{"formula": "Sc,Nb co-doped antipolar orthorhombic Pbca Hf0.5Zr0.5O2 with 12.5% Sc and 12.5% Nb on the cation sites", "case": "fully relaxed, single Hf12Zr12Sc4Nb4O64 SQS", "xc": "r2SCAN+rVV10", "remark": "not checked against measurements", "energy relative to the polar Pca21 phase [meV per formula unit]": -15.6}
{"formula": "P21/c monoclinic phase of HfO2 with Y dopants on 6.25% of cation sites and Nb co-dopants on 6.25%", "case": "fully relaxed, single Hf28Y2Nb2O64 SQS", "xc": "DFT-PBEsol", "remark": "not checked against measurements", "energy relative to the polar Pca21 phase [meV per formula unit]": -52.9}
{"formula": "Gd,Nb co-doped antipolar orthorhombic Pbca HfO2 with 12.5% Gd and 12.5% Nb on the cation sites", "case": "fully relaxed, single Hf24Gd4Nb4O64 SQS", "xc": "HSE06 on r2SCAN+rVV10 geometries", "remark": "not checked against measurements", "energy relative to the polar Pca21 phase [meV per formula unit]": -5.4}
{"formula": "vacancy-compensated antipolar Pbca-ZrO2 (12.5 cation% Gd, 6.25 cation% Si, 3.12% of O sites vacant)", "case": "fully relaxed, single Zr26Gd4Si2O62 SQS", "xc": "DFT (LDA)", "remark": "not checked against measurements; the polar phase is strongly distorted", "energy relative to the polar Pca21 phase [meV per formula unit]": 3.1}
{"formula": "magnesium-doped HfO2, antipolar orthorhombic phase (Pbca), 6.25% of cation sites doped, 3.12% of oxygen sites vacant as compensation", "case": "fully relaxed, single Hf30Mg2O62 SQS", "xc": "DFT-PBEsol", "remark": "not checked against measurements", "energy relative to the polar Pca21 phase [meV per formula unit]": -9.8}
{"formula": "Pbcn-phase HfO2 with Co substituting 9.38% of the cations, compensated by O vacancies at 4.69% of O sites", "case": "fully relaxed, single Hf29Co3O61 SQS", "xc": "HSE06 on r2SCAN+rVV10 geometries", "remark": "not checked against measurements", "energy relative to the polar Pca21 phase [meV per formula unit]": 61.5}
{"formula": "nonpolar orthorhombic Pbcn HfO2 co-doped with 3.12 cat.% Gd and 3.12 cat.% Sc and charge-compensated by vacancies on 1.56% of the oxygen sites", "case": "fully relaxed, single Hf30GdScO63 SQS", "xc": "DFT-r2SCAN", "remark": "not checked against measurements", "energy relative to the polar Pca21 phase [meV per formula unit]": 42.3}
{"formula": "Cd-doped m-Hf0.5Zr0.5O2 (P21/c), 9.38 cat% Cd, with 4.69% compensating O vacancies", "case": "fully relaxed, single Zr15Hf14Cd3O61 SQS", "xc": "DFT-PBEsol", "remark": "not checked against measurements; the polar phase is strongly distorted; a more distorted form of the stress-free polar phase is lower", "energy relative to the polar Pca21 phase [meV per formula unit]": -41.8}